DFT results

We ran DFT-r2SCAN on the Th4TiN5(001) surface (space group Immm) and found that its surface energy per unit area is 1.22 J/m2.
When the TaIr7(111) surface (space group Fm-3m) is calculated with DFT-r2SCAN, the surface energy per unit area is 2.56 J/m2.
We ran DFT-r2SCAN on the Mg2NiF6(100) surface (space group P42/mnm) and found that its surface energy per unit area is 0.87 J/m2.
We ran DFT-r2SCAN on the (0001) surface of HfTaMn4 (space group P-6m2) and found that its surface energy per unit area is 2.52 J/m2.
When the AcWN3(11-20) surface (space group R3m) is calculated with DFT-r2SCAN, the surface energy per unit area is 1.40 J/m2.
We ran DFT-r2SCAN on the TlCaPb2SnV3O12(011) surface (space group P-1) and found that its surface energy per unit area is 0.28 J/m2.
We ran DFT-r2SCAN on the Ir4Si3Te(100) surface (space group P21/c) and found that its surface energy per unit area is 0.07 J/m2.
We ran DFT-r2SCAN on the Ti4Ir2O(110) surface (space group Fd-3m) and found that its surface energy per unit area is 2.29 J/m2.